Calculated properties

At the level of a mean-field microkinetic model on rev-vdW-DF2 (worse than guessing on published processes), thermal atomic layer deposition of HfN from HfF4 followed by (CH3)3CNH2 on the mixed Hf/N-terminated HfN(100) surface (doses: 10 Pa for 2 s then 100 Pa for 10 s, with 5 s purges) (remark: this model missed its lab check; the model lacks some of a nitride's states, so a lack of growth may be false; no growth of HfN, with solid C favoured; that may be false, as this functional puts deposition too far uphill) shows a net Hf GPC at 400 °C of 0.00 atoms/nm² and a net N GPC at 400 °C of 0.00 atoms/nm².